Computed values

With PBEsol ΔSCF on r2SCAN+rVV10 geometries, we obtain for a surface O atom (bonded to H and Si, and to Hf of the adsorbate; level with the adsorbate-free surface's top heavy atom) beside the adsorbed product of the step O-Hf(NEtMe)3* + H2 → O-HfH(NEtMe)2* + HNEtMe (earlier: Hf(NEtMe)4 binds at O-H and loses NEtMe as HNEtMe) on α-cristobalite SiO₂ (101) with silanol number αOH = 4.9 nm⁻² (single silanols) (adsorbate coverage of 0.61 per nm²) (remark: its lab check passed, but had no case like this; the product may have lower forms) a core-level O 1s binding energy (from the vacuum level of the adsorbate-free surface, calibrated to one measured line) of 538.85 eV and a core-level O 1s binding-energy shift (relative to the substrate's own line) of 0.90 eV.